crystal, system, functional, remark, s-like net spin within the atom's PAW radius [electrons], p-orbital spin population in the atom's PAW sphere [electrons]
amorphous InGaZnO4 of low density (5.24 g/cm³), "O atom (neighbours In at 2.11 Å (which has 4 O), In at 2.14 Å (4 O), In at 2.20 Å (5 O), In at 2.32 Å (6 O); 3.58 Å from the defect) at an O vacancy holding one H (charge 0; as H on metal; the missing O was bonded to 2 In and 1 Zn; nearest metals In at 1.8 Å, In at 1.9 Å, Zn at 2.2 Å, Zn at 2.5 Å and In at 3.5 Å)", r2SCAN, a learned potential made the glass; this form is never the stable one in HSE06, 0.004, 0.040